[LAK on r2SCAN geometries] amorphous InGaZnO4, O atom (bonded to 3 In and 1 Ga; 2.55 Å from the defect) at interstitial H (charge +1; as a hydroxyl; nearest metals In at 2.4 Å, Zn at 2.5 Å, Zn at 2.6 Å, In at 2.6 Å and Ga at 2.7 Å) (remark: such values missed their lab check; a learned potential made the glass): oxygen-17 quadrupolar coupling C_Q = 3.46 MHz